Calculated properties

ThGeTe (I4/mmm, tetragonal), chlorine dopant on a tellurium site, 1 in 10; r²SCAN+SOC (remark: doubtful); density of states within about 0.4 eV of the Fermi energy 0.234 states/eV per atom
fluorite-type PtAl2 (Fm-3m), Sn substituting for Al, 1 in 16; r²SCAN; density of states within about 0.4 eV of the Fermi energy 0.367 states/eV per atom
HfNb3C4 (R-3m), Y substituting for Hf, 1 in 4; r²SCAN; density of states within about 0.4 eV of the Fermi energy 0.315 states/eV per atom
TaMoGe2Si2 (Amm2); GGA-PBE; density of states within about 0.4 eV of the Fermi energy 0.305 states/eV per atom
Ba<sub>2</sub>Ag<sub>2</sub>PBi (P-6m2, hexagonal); DFT-LDA (remark: doubtful); density of states within about 0.4 eV of the Fermi energy 0.134 states/eV per atom
Ca4AlBi (P4mm), substitutional yttrium impurity at the calcium site (5-fold site), 1 out of 16; LAK (remark: doubtful); density of states within about 0.4 eV of the Fermi energy 0.687 states/eV per atom
NaCl-type HfC, titanium dopant on a hafnium site, 1 in 16; r²SCAN; density of states within about 0.4 eV of the Fermi energy 0.122 states/eV per atom
WTaSTe<sub>3</sub> (Pm, monoclinic); GGA-PBEsol; density of states within about 0.4 eV of the Fermi energy 0.424 states/eV per atom
AlB2-type MnB2 (P6/mmm), neutral Mn vacancy, 24-atom cell; GGA-PBEsol; density of states within about 0.4 eV of the Fermi energy 0.314 states/eV per atom; spin polarisation of the electronic states near the Fermi level 18.51 %; M<sub>tot</sub> per cell 3.725 Bohr magnetons; highest spin magnetic moment among all atomic sites 2.402 Bohr magnetons
As (Cmce), neutral As vacancy, 24-atom cell; PBE+D3(BJ); density of states within about 0.4 eV of the Fermi energy 0.221 states/eV per atom
SrHfRu2Si2 (P4mm), neutral Hf vacancy, 24-atom cell; GGA-PBE; density of states within about 0.4 eV of the Fermi energy 0.597 states/eV per atom
HfZrTiN<sub>3</sub> (P3m1, trigonal), scandium dopant on a zirconium site, 11.1% Sc; GGA-PBEsol; density of states within about 0.4 eV of the Fermi energy 0.327 states/eV per atom
YTaW4 (F-43m), neutral Y vacancy, 24-atom cell; GGA-PBE; density of states within about 0.4 eV of the Fermi energy 0.683 states/eV per atom
IrO2 (P42/mnm), Cr substituting for Ir, 1 in 8; GGA-PBEsol; density of states within about 0.4 eV of the Fermi energy 0.439 states/eV per atom; spin polarisation of the electronic states near the Fermi level 8.11 %; highest spin magnetic moment among all atomic sites 1.748 Bohr magnetons
Nb2S3Se (P3m1); DFT-LDA (remark: doubtful); density of states within about 0.4 eV of the Fermi energy 0.689 states/eV per atom
ZrCl<sub>3</sub> (P6<sub>3</sub>/mcm, hexagonal); DFT-LDA (remark: doubtful); density of states within about 0.4 eV of the Fermi energy 0.287 states/eV per atom
HfZrTiSe6 (P3m1), neutral Hf vacancy, 36-atom cell; PBE+D3(BJ) (remark: doubtful: the average over energy may be far from the value at the Fermi level itself, and can even change the other way); density of states within about 0.4 eV of the Fermi energy 0.418 states/eV per atom
ordered Hf<sub>0.5</sub>Ti<sub>0.5</sub>N (P-6m2, hexagonal); DFT-LDA; density of states within about 0.4 eV of the Fermi energy 0.290 states/eV per atom
Ta3B4 (Immm), N substituting for B (9-fold site), 1 in 20; GGA-PBEsol; density of states within about 0.4 eV of the Fermi energy 0.272 states/eV per atom
Ti3CN2 (P-3m1), neutral N vacancy, 24-atom cell; revPBE; density of states within about 0.4 eV of the Fermi energy 0.378 states/eV per atom
CrSb2 (Pnnm), Se substituting for Sb, 1 in 16; SCAN (remark: not the ground state); density of states within about 0.4 eV of the Fermi energy 0.288 states/eV per atom; spin polarisation of the electronic states near the Fermi level -14.66 %; M<sub>tot</sub> per cell 23.98 Bohr magnetons; highest spin magnetic moment among all atomic sites 3.321 Bohr magnetons
Fe<sub>2</sub>PtNi (Cmmm, orthorhombic); r²SCAN+rVV10; density of states within about 0.4 eV of the Fermi energy 0.625 states/eV per atom; spin polarisation of the electronic states near the Fermi level -56.68 %; highest spin magnetic moment among all atomic sites 3.110 Bohr magnetons
Ag<sub>12</sub>Sn<sub>3</sub>Sb (Pmm2, orthorhombic), magnesium dopant on a silver site (site 3 of 8), 8.33% Mg; r²SCAN; density of states within about 0.4 eV of the Fermi energy 0.242 states/eV per atom
Co<sub>2</sub>NiSi<sub>6</sub> (C2/m, monoclinic), zinc dopant on a silicon site (next to 4 Co), 1 in 24; r²SCAN; density of states within about 0.4 eV of the Fermi energy 0.274 states/eV per atom